A surface Ti atom (bonded to 3 O, and to 2 Cl of the adsorbate; 1.0 Å above the adsorbate-free surface's top heavy atom) beside reacted Cl2 (split into 2 × Cl (on Ti)) on (111) face of TiN with a full O adlayer, one-third H-capped, occupying the positions of the missing next N layer (surface coverage 1.08 nm⁻²) was studied in RPBE ΔSCF on r2SCAN+rVV10 geometries (remark: its lab check passed, but had no case like this; an idealized termination; other products may be lower), where its core-level Ti 2p3/2 binding-energy shift (relative to the substrate's own line) equals 1.17 eV.
Within r2SCAN ΔSCF on r2SCAN+rVV10 geometries, a surface Ti atom (bonded to 8 Si, and to S of the adsorbate; level with the adsorbate-free surface's top heavy atom) beside intact adsorbed H2S on bare C54-TiSi2(001) (coverage 0.64 per nm²) (remark: its lab check passed, but had no case like this; the thin slab distorts; the surface is metastable, as it has a lower form; at best metastable, as a reacted form is lower) is found to have a core-level Ti 2p3/2 binding-energy shift (relative to the substrate's own line) of 0.50 eV, an initial-state part of the Ti 2p3/2 shift (relative to the substrate's own line) of 0.84 eV and a final-state (screening) part of the Ti 2p3/2 shift (relative to the substrate's own line) of -0.34 eV.